Simulation summary

Cl$_{5}$H$_{6}$SeSn$_{2}$Ta [Cmc2$_{1}$] was studied in vdW-DF-cx (remark: doubtful: it includes the strain energy of another functional's geometry), where its E$_{f}$ equals -0.58 eV per atom.

Within r2SCAN+rVV10, Fe3CoPtNi7 [Pmmm] is found to have an E$_{f}$ of -0.15 eV per atom.